First-principles data

The Srᵢ⁰ defect in Al₂PtSrSi (#107) (relative to the pure elements, supercell of 25 atoms) was studied in SG4, where its defect formation energy equals 4.95 eV. Within MACE-MPA-0 (machine-learned potential), the Hf(Ba)⁰ defect (site 1 of 2) in ordered BaHf₀.₇₅Ti₀.₂₅O₃ (#38) (relative to the pure elements, supercell of 40 atoms) is found to have a defect formation energy of 1.94 eV.